Computed values

monoclinic VTc2O8 [C2/m, monoclinic] / r2SCAN / site-averaged V spin moment (incl. induced contributions) 2.43 μ_B
monoclinic BeMnSi2O6 [C2/c, monoclinic] / r2SCAN+U / site-averaged Mn spin moment (incl. induced contributions) 5 μ_B
monoclinic C5H4MnN2O5 [P21, monoclinic] / r2SCAN+rVV10 / site-averaged Mn spin moment (incl. induced contributions) 5 μ_B
tetragonal SrYNiO4 [I4mm, tetragonal] / r2SCAN / site-averaged Ni spin moment (incl. induced contributions) 1 μ_B
orthorhombic cobalt monoarsenide [Pnma, orthorhombic] / r2SCAN / site-averaged Co spin moment (incl. induced contributions) 0.34 μ_B
tetragonal NbVO4 [I41md, tetragonal] / r2SCAN+U / site-averaged V spin moment (incl. induced contributions) 2 μ_B
Y2MnPt3Si4 [P-4m2] / r2SCAN / site-averaged Mn spin moment (incl. induced contributions) 3.57 μ_B
tetragonal RaLa2Mn2O7 [I4/mmm, tetragonal] / r2SCAN / site-averaged Mn spin moment (incl. induced contributions) 3.99 μ_B
orthorhombic ScTaAl2 [Pmmm, orthorhombic] / r2SCAN / site-averaged Sc spin moment (incl. induced contributions) 0.37 μ_B
rhombohedral AuCrTe2 [R-3m, rhombohedral] / r2SCAN+rVV10 / site-averaged Cr spin moment (incl. induced contributions) 3 μ_B
tetragonal MnGa [I4/mmm, tetragonal] / r2SCAN (remark: With all its spins parallel, the crystal lies 90 meV per spin above this order in r2SCAN, which is far less than in the model. So its spins don't follow the model, and none of these values can be relied on) / site-averaged Mn spin moment (incl. induced contributions) 3.66 μ_B
tetragonal Y2FeAu [P4/mmm, tetragonal] / r2SCAN / site-averaged Fe spin moment (incl. induced contributions) 2.04 μ_B